First-principles data

Task: estimate the rSCAN result for an isolated sheet of HfTeSe.
Answer: EA 4.8 eV

Q: What does GGA-PBEsol give for an isolated sheet of PbBr2 (+4.8% biaxial strain in its plane)?
A: The EA is 4.5 eV.

Task: estimate the HSE result for an isolated sheet of ordered W0.5Mo0.5S2 (-1% biaxial strain in its plane).
Answer: EA 3.8 eV

Task: estimate the HSEsol result for an isolated sheet of Pb3GeSSe2Te (+1.5% uniaxial strain along a shortest lattice vector) (remark: doubtful).
Answer: EA 3.6 eV

Task: estimate the GGA-PBE result for an isolated sheet of GaSe (on the lattice of GaTe).
Answer: EA 4.6 eV

Q: What does HSE06@PBE give for an isolated sheet of GaS (+3% biaxial strain in its plane)?
A: The EA is 3.8 eV.

Task: estimate the GGA-PBEsol result for a sheet of InS.
Answer: EA 4.6 eV

Task: estimate the HSE06@PBE result for an isolated sheet of ordered In0.5Ga0.5Se (+3.2% uniaxial strain along a shortest lattice vector, other dimensions held).
Answer: EA 4.1 eV